gaseous Si(OMe)3(dmae) (name: (2-dimethylaminoethoxy)trimethoxysilane) was studied in G0W0@ωB97X-D3(BJ)//ωB97X-D3(BJ) (remark: not checked against measurements), where its ionization energy of occupied level 21, counted from the highest, degenerate levels grouped equals 21.2 eV, its ionization energy of occupied level 22, counted from the highest, degenerate levels grouped equals 22.2 eV, its ionization energy of occupied level 23, counted from the highest, degenerate levels grouped equals 22.7 eV, its ionization energy of occupied level 24, counted from the highest, degenerate levels grouped equals 23.9 eV, its ionization energy of occupied level 25, counted from the highest, degenerate levels grouped equals 28.5 eV and its ionization energy of occupied level 26, counted from the highest, degenerate levels grouped equals 30.7 eV.